r2SCAN+rVV10 predicts that C8H9BrF3NO in P1 has an elastic tensor component C11 of 35.1 GPa, an elastic tensor component C12 of 4.6 GPa, an elastic tensor component C13 of 5.6 GPa, an elastic tensor component C22 of 24.0 GPa, an elastic tensor component C23 of 8.1 GPa and an elastic tensor component C33 of 22.1 GPa. DFT-r2SCAN predicts that ScTaCo2 in P4/mmm has an E_form of -0.28 eV/atom.